Calculated properties

A neutral Se vacancy in C$_3$Se$_2$Cl$_4$ (P2$_1$/m, no. 11) (pure-element reservoirs, 36-atom supercell) was studied in HSE06+D3(BJ) (remark: doubtful: it includes the strain energy of another functional's geometry), where its energy of formation equals 1.94 eV.
Neutral Fe on the Sr site in perovskite SrFeO$_3$ (pure-element reservoirs, 35-atom supercell) was studied in r2SCAN+rVV10 (remark: doubtful: it includes the strain energy of another functional's geometry), where its energy of formation equals 5.95 eV.
A neutral Se vacancy (site 2 of 4) in Sn$_2$PtS$_2$Se$_4$ (P3m1, no. 156) (pure-element reservoirs, 36-atom supercell) was studied in rVV10, where its energy of formation equals 0.97 eV.
Within PET-OMat-S (machine-learned potential), a neutral Al-on-Ga antisite in GaAl3N2As2 (Pm) (32-atom cell, from the pure elements) is found to have an energy of formation of -0.99 eV.
Within r2SCAN+rVV10, a neutral Rb vacancy in Rb$_2$Cd$_2$OSe$_2$ (C2/m, no. 12) (pure-element reservoirs, 28-atom supercell) (remark: doubtful: it includes the strain energy of another functional's geometry) is found to have an energy of formation of 3.87 eV.
Within DFT (PBEsol), a neutral H interstitial in Mo7RuN8 (P3m1) (32-atom cell, from the pure elements) is found to have an energy of formation of 1.66 eV.
Within r2SCAN+rVV10, a neutral interstitial N atom in Mg$_2$Ni$_3$Si Laves phase (pure-element reservoirs, 24-atom supercell) is found to have an energy of formation of 1.01 eV.
A neutral Zn-on-Cd antisite in MgCdZnO3 (C2/m) (36-atom cell, from the pure elements) was studied in rSCAN (remark: doubtful: it includes the strain energy of another functional's geometry), where its energy of formation equals -0.71 eV.
A neutral La vacancy in LaPtSi$_2$ (Cmcm, no. 63) (pure-element reservoirs, 32-atom supercell) was studied in DFT (r2SCAN), where its energy of formation equals 5.02 eV.
A neutral Ge vacancy (site 5 of 10) in SnGe5 (P1) (36-atom cell, Ge-rich) was studied in DFT (PBEsol), where its energy of formation equals 1.79 eV.
Within DFT (PBEsol), a neutral Se vacancy (site 2 of 3) in Pb$_4$Sn$_3$S$_4$Se$_3$ (Cm, no. 8) (pure-element reservoirs, 42-atom supercell) is found to have an energy of formation of 2.19 eV.
Within DFT (PBEsol), a neutral Te vacancy in ordered Ba$_{0.5}$Sr$_{0.5}$Te (R-3m, no. 166) (pure-element reservoirs, 28-atom supercell) (remark: doubtful) is found to have an energy of formation of 3.87 eV.
Within hybrid DFT (HSE06), neutral Ga on the Fe site in FeInGaO$_4$ (Imma, no. 74) (pure-element reservoirs, 28-atom supercell) (remark: doubtful: it includes the strain energy of another functional's geometry) is found to have an energy of formation of 1.10 eV.
Within DFT (r2SCAN), neutral Se on the Sc site in YScSe$_2$ (P4/mmm, no. 123) (pure-element reservoirs, 32-atom supercell) (remark: doubtful) is found to have an energy of formation of 0.60 eV.
Neutral Mn on the Sb site in LiMnSb (P4/nmm, no. 129) (pure-element reservoirs, 24-atom supercell) was studied in r2SCAN+rVV10, where its energy of formation equals 4.39 eV.
A neutral Cu interstitial in LaCu2Zn2 (I4/mmm) (25-atom cell, from the pure elements) was studied in PET-OMat-S (machine-learned potential), where its energy of formation equals 0.70 eV.
A neutral Zn vacancy (site 2 of 2) in SrPd$_2$Zn (C2/m, no. 12) (pure-element reservoirs, 36-atom supercell) was studied in hybrid DFT (HSE06) (remark: doubtful: it includes the strain energy of another functional's geometry), where its energy of formation equals 1.50 eV.
Within MACE-MPA-0+D3(BJ) (machine-learned potential), a neutral P vacancy (next to 3 B) in Ga2B3P5 (Imm2) (30-atom cell, from the pure elements) is found to have an energy of formation of 1.85 eV.
Within r2SCAN-L, neutral Ga on the In site (site 5 of 5) in In$_5$GaNAs$_5$ (P1, no. 1) (pure-element reservoirs, 24-atom supercell) (remark: doubtful: it includes the strain energy of another functional's geometry) is found to have an energy of formation of -0.34 eV.
Within DFT (PBEsol), a neutral Bi vacancy in BaCuBiTe$_3$ (P-1, no. 2) (pure-element reservoirs, 36-atom supercell) is found to have an energy of formation of 1.92 eV.
Within PET-MAD-S 1.6 (machine-learned potential), neutral Cu on the Pt site in Pt$_2$Cu$_5$Ge (Pbam, no. 55) (pure-element reservoirs, 32-atom supercell) is found to have an energy of formation of 0.97 eV.
A neutral Sb self-interstitial in Ba$_5$Sb$_3$ (P6$_3$/mcm, no. 193) (32-atom simulation cell, Sb-rich chemical potentials) was studied in MS0 (remark: doubtful: it includes the strain energy of another functional's geometry), where its energy of formation equals -1.51 eV.
A neutral Al self-interstitial in Pd$_5$Al$_3$ (P6$_3$/mcm, no. 193) (32-atom simulation cell, Al-rich chemical potentials) was studied in MS2 (remark: doubtful: it includes the strain energy of another functional's geometry), where its energy of formation equals -1.34 eV.
Within DFT-LDA, a neutral Te vacancy (site 2 of 6) in CdHgTe2 (P3m1) (36-atom cell, from the pure elements) (remark: doubtful: it includes the strain energy of another functional's geometry) is found to have an energy of formation of 3.55 eV.